Computed values

We ran transition-state theory on r²SCAN+rVV10 on the reaction Ru(tmm)(CO)3 → Ru(tmm)(CO)2* + CO* (Ru(tmm)(CO)3 = tricarbonyl(trimethylenemethane)ruthenium) at a full inhibitor layer of pivalic acid (bound by tBuCOOH → C5H9O2* + ½ H2; 3.4 per nm²) on bare Cu(111) slab (10 Pa gas pressure, 1.48 nm² cell) (remark: not checked against measurements; an unconfirmed saddle; the inhibitors move aside, over an unknown barrier; with estimated vibrations) and found that its log10(ν / s⁻¹) of the reaction out of the adsorbed state at 250 °C is 12.6, its log10 of the rate constant from the adsorbed state in s⁻¹ at 250 °C is -5.8, its decadic logarithm of the reverse reaction rate constant, k in s⁻¹, at 250 °C is 3.0 and its log10 of forward reaction events per site per second at 250 °C, disregarding the reverse reaction is -15.8.
When the reaction [C2H5O]* + Ru(EtCp)(dmpd) → dmpd* + [C2H5O]Ru(EtCp) (Ru(EtCp)(dmpd) = (2,4-dimethylpentadienyl)(ethylcyclopentadienyl)ruthenium) at a full inhibitor layer of ethanol (bound by EtOH → C2H5O* + ½ H2; 5.7 per nm²) on bare Ru(0001) slab (10 Pa gas pressure, 1.57 nm² cell) is calculated with transition-state theory on r²SCAN+rVV10 (remark: not checked against measurements; a higher saddle may lie on the way; an inhibitor lifts off the surface, over an unknown barrier; from a constrained structure, not a true saddle; with estimated vibrations), the log10(ν / s⁻¹) of the reaction out of the adsorbed state at 250 °C is 14.0 and the log10 of the rate constant from the adsorbed state in s⁻¹ at 250 °C is -13.2.
We ran transition-state theory on r²SCAN+rVV10 on the reaction HfCp(NMe2)3 → Hf(C5H5)(NMe2)2* + NMe2* (HfCp(NMe2)3 = (cyclopentadienyl)tris(dimethylamido)hafnium) at a full inhibitor layer of butyltrihydroxysilane (bound by Si(nBu)(OH)3 → SiC4H11O3* + ½ H2; 5.4 per nm²), less one molecule per cell, on bare W(110) slab (10 Pa gas pressure, 1.48 nm² cell) (remark: not checked against measurements; from a constrained structure, not a true saddle; the reference layer relaxed to a lower form; with estimated vibrations) and found that its log10(ν / s⁻¹) of the reaction out of the adsorbed state at 250 °C is 8.2 and its log10 of the rate constant from the adsorbed state in s⁻¹ at 250 °C is -74.1.
We ran transition-state theory on r²SCAN+rVV10 on the reaction HfCl4 → HfCl3* + Cl* at a full inhibitor layer of ethanol (bound by EtOH → C2H5O* + ½ H2; 6.7 per nm²) on bare TiN(100) surface (10 Pa gas pressure, 1.78 nm² cell) (remark: not checked against measurements; from a constrained structure, not a true saddle; the top is only an upper limit; the top may be a constrained point on the way into the layer; with estimated vibrations) and found that its log10(ν / s⁻¹) of the reaction out of the adsorbed state at 250 °C is 11.6, its log10 of the rate constant from the adsorbed state in s⁻¹ at 250 °C is 2.7, its decadic logarithm of the reverse reaction rate constant, k in s⁻¹, at 250 °C is -3.4 and its log10 γ (γ = reaction probability per collision) at 250 °C is -11.2.